{"formula": "[SnF2(OH)2]²⁻(aq)", "case": "sawhorse structure, 2S + 1 = 1", "xc": "ωB97M-V/SMD//B3LYP-D4 with no outer waters", "lowest Wiberg bond order from Sn to F": 0.29, "highest Wiberg bond order from Sn to F": 0.33, "Wiberg bond order from Sn to hydroxide": 0.54}